{"compound": "AuScTe2", "space_group": "Amm2", "method": "r2SCAN+rVV10", "E_f [eV/atom]": -0.84}